DFT results

compound & symmetry & system & theory & remark & result \\
\hline
Ti$_{3}$IrCo$_{2}$ & P4/mmm, tetragonal & Mn atom occupying a Co lattice site, 1 out of 8 & PBEsol & doubtful & net spin moment of the cell 6.153 μB \\
Li2BaGeO4 & I-42m & Ga substituting for Ge, 25% Ga & LMBJ & - & net spin moment of the cell 1 μB; largest spin moment on one atom 0.245 μB \\